YAuNiGe2 (space group I-4m2) (on the lattice of YCuNiGe2) was studied in LDA, where its DOS near E_F (about ±0.2 eV) equals 0.376 states/eV per atom. HgZnAg8Ca2 (space group #187) (lattice fixed to that of Sr2Ag8ZnHg) was studied in GGA-PBEsol, where its theoretical energy gap equals 0.0 eV. Ni2Nb (space group #191) was studied in GGA-PBEsol (remark: without LO-TO splitting), where its highest Γ-point phonon frequency equals 278 cm^-1. Within r²SCAN, Ti6BAs2 (space group #189) is found to have a formation energy of -0.9 eV/atom.